Simulation summary

- InGaZnO4 in non-crystalline form, reaction Ga-O + NH3 → Ga-NH2 + H-O of one molecule with one Ga-O bond, at one 1.91 Å bond picked for a low transition state, with the attacked Ga bonded to 5 O, and the leaving O to 2 Ga and 1 In at angles of 104° and 105° to the bond, at the transition state: r²SCAN+rVV10 (remark: a learned potential made the glass; other bonds change too) QTAIM charge of the attacked Ga center 1.93 e, Bader charge on the leaving O atom -1.30 e, net Bader charge on the reacting molecule's N -1.30 e, net Bader charge on the transferring H 0.62 e
- Ga2O3 in non-crystalline form, reaction Ga-O + H2 → Ga-H + H-O of one molecule with one Ga-O bond, bare site, one typical 1.87 Å bond, target Ga with 4 O neighbors, leaving O with 3 Ga neighbors, angles to the bond 111° and 121°: r²SCAN+rVV10 (remark: a learned potential made the glass) QTAIM charge of the attacked Ga center 1.91 e, Bader charge on the leaving O atom -1.29 e